We ran r²SCAN on Cu5AuZn7 (Imm2) and found that its average volume per atom is 13.6 Å^3/atom.